First-principles data

bare W(110), reaction C3H9Si* → CH3* + C2H6Si* at a full inhibitor layer of chlorotrimethylsilane (bound by SiMe3Cl → SiC3H9* + Cl*; 2.0 per nm²), 1.48 nm² cell by optB88-vdW//r²SCAN+rVV10 (remark: r2SCAN+rVV10 missed its lab check on layers' densities and losses) -> activation barrier 0.70 eV
bare Cu(111) surface, (1-ethyl-1,4-cyclohexadiene)(ethylbenzene)ruthenium adsorbed on a full inhibitor layer of butanethiol (bound by BuSH → C4H9S* + ½ H2; 6.1 per nm²), supercell area 1.48 nm², p<sub>gas</sub> = 10 Pa by transition-state theory on r²SCAN+rVV10 (remark: not checked against measurements; with estimated vibrations) -> log10 of the equilibrium fractional coverage by the intact molecule, ignoring reactions (250 °C) -10.4